First-principles data

dielectric-dependent PBE0 gives amorphous Ta0.6Ge0.4O2.3 on GaN (remark: a learned potential made the glass) a computed insulator bandgap Eg of 6.258 eV.
dielectric-dependent PBE0 gives the Si₀.₆Ho₀.₄O₁.₈/4H-SiC insulator-semiconductor interface (remark: a learned potential made the glass; 4f levels left out) a computed insulator bandgap Eg of 7.714 eV.
dielectric-dependent PBE0 gives amorphous Mg1O0.61N0.26 on Si (remark: a learned potential made the glass; this method failed its lab check) a computed insulator bandgap Eg of 3.254 eV.
dielectric-dependent PBE0 gives the Si₃N₄/monolayer WS₂ insulator-semiconductor interface (remark: a learned potential made the glass; this method failed its lab check) a computed insulator bandgap Eg of 4.655 eV.
dielectric-dependent PBE0 gives amorphous Ta0.7Mg0.3O2.05 on GaN (remark: a learned potential made the glass) a computed insulator bandgap Eg of 5.968 eV.
dielectric-dependent PBE0 gives the Ge₀.₈B₀.₂O₁.₉/4H-SiC insulator-semiconductor interface (remark: a learned potential made the glass) a computed insulator bandgap Eg of 7.329 eV.
dielectric-dependent PBE0 gives the B₀.₇Sc₀.₃O₁.₅/4H-SiC insulator-semiconductor interface (remark: a learned potential made the glass) a computed insulator bandgap Eg of 8.233 eV.
dielectric-dependent PBE0 gives the Si₀.₇Y₀.₃O₁.₃₅N₀.₃₄/GaN insulator-semiconductor interface (remark: a learned potential made the glass) a computed insulator bandgap Eg of 6.222 eV.
dielectric-dependent PBE0 gives amorphous Ta0.6Mg0.4O1.9 on Si (remark: a learned potential made the glass; this method failed its lab check) a computed insulator bandgap Eg of 6.275 eV.
dielectric-dependent PBE0 predicts that amorphous LuScO3 on GaN (remark: a learned potential made the glass) has a computed insulator bandgap Eg of 5.808 eV.
dielectric-dependent PBE0 predicts that the Si₀.₈Sc₀.₂O₁.₆₃N₀.₁₈/monolayer WS₂ insulator-semiconductor interface (remark: a learned potential made the glass; this method failed its lab check) has a computed insulator bandgap Eg of 7.414 eV.
dielectric-dependent PBE0 gives the Mg₀.₅Si₀.₅O₀.₉₁N₀.₃₉/GaN insulator-semiconductor interface (remark: a learned potential made the glass) a computed insulator bandgap Eg of 5.693 eV.
dielectric-dependent PBE0 predicts that the Al₀.₈Si₀.₂N₁.₀₇/monolayer WSe₂ insulator-semiconductor interface (remark: a learned potential made the glass; this method failed its lab check) has a computed insulator bandgap Eg of 4.183 eV.
dielectric-dependent PBE0 predicts that the Nb₀.₈Y₀.₂O₂.₃/4H-SiC insulator-semiconductor interface (remark: a learned potential made the glass) has a computed insulator bandgap Eg of 5.303 eV.
dielectric-dependent PBE0 gives the Nb₀.₉Sr₀.₁O₂.₃₅/GaN insulator-semiconductor interface (remark: a learned potential made the glass) a computed insulator bandgap Eg of 5.249 eV.
dielectric-dependent PBE0 predicts that the Al₀.₈Nb₀.₂O₁.₇/4H-SiC insulator-semiconductor interface (remark: a learned potential made the glass) has a computed insulator bandgap Eg of 6.673 eV.
dielectric-dependent PBE0 predicts that the SiSnO₄/Ga₂AsSb insulator-semiconductor interface (remark: a learned potential made the glass; this method failed its lab check) has a computed insulator bandgap Eg of 5.559 eV.
dielectric-dependent PBE0 gives amorphous Si0.7Ta0.3O2.15 on GaN (remark: a learned potential made the glass) a computed insulator bandgap Eg of 8.036 eV.
dielectric-dependent PBE0 predicts that the Hf₀.₇Ga₀.₃O₁.₈₅/Si₃Ge insulator-semiconductor interface (remark: a learned potential made the glass; this method failed its lab check) has a computed insulator bandgap Eg of 5.968 eV.
dielectric-dependent PBE0 predicts that the Si₂Y₂O₇/GaN insulator-semiconductor interface (remark: a learned potential made the glass) has a computed insulator bandgap Eg of 7.295 eV.
dielectric-dependent PBE0 gives the P₂O₅/monolayer MoSe₂ insulator-semiconductor interface (remark: a learned potential made the glass; this method failed its lab check) a computed insulator bandgap Eg of 8.908 eV.
dielectric-dependent PBE0 gives amorphous Sn0.8Dy0.2O1.9 on GaN (remark: a learned potential made the glass; 4f levels left out) a computed insulator bandgap Eg of 3.471 eV.
dielectric-dependent PBE0 gives amorphous La0.9Zr0.1O1.13N0.28 on GaN (remark: a learned potential made the glass) a computed insulator bandgap Eg of 3.639 eV.
dielectric-dependent PBE0 predicts that amorphous Hf0.6Si0.4O1.22N0.52 on monolayer WSe2 (remark: a learned potential made the glass; this method failed its lab check) has a computed insulator bandgap Eg of 5.155 eV.
dielectric-dependent PBE0 predicts that the Nb₀.₆Sc₀.₄O₂.₁/GaN insulator-semiconductor interface (remark: a learned potential made the glass) has a computed insulator bandgap Eg of 5.299 eV.
dielectric-dependent PBE0 predicts that amorphous Ge0.9Y0.1O1.95 on GaN (remark: a learned potential made the glass) has a computed insulator bandgap Eg of 6.252 eV.
dielectric-dependent PBE0 predicts that the Al₀.₈La₀.₂O₁.₂₉N₀.₁₄/GaN insulator-semiconductor interface (remark: a learned potential made the glass) has a computed insulator bandgap Eg of 6.039 eV.
dielectric-dependent PBE0 predicts that the Si₀.₉Ca₀.₁O₁.₉/Si insulator-semiconductor interface (remark: a learned potential made the glass; this method failed its lab check) has a computed insulator bandgap Eg of 8.661 eV.
dielectric-dependent PBE0 gives the Y₀.₆Hf₀.₄O₁.₇/Ge insulator-semiconductor interface (remark: a learned potential made the glass; this method failed its lab check) a computed insulator bandgap Eg of 5.996 eV.
dielectric-dependent PBE0 gives the Ti₀.₉Be₀.₁O₁.₉/GaN insulator-semiconductor interface (remark: a learned potential made the glass) a computed insulator bandgap Eg of 4.741 eV.
dielectric-dependent PBE0 predicts that amorphous Y0.6Mg0.4O1.3 on GaN (remark: a learned potential made the glass) has a computed insulator bandgap Eg of 5.579 eV.
dielectric-dependent PBE0 predicts that amorphous Ga0.6Hf0.4O1.7 on GaN (remark: a learned potential made the glass) has a computed insulator bandgap Eg of 5.329 eV.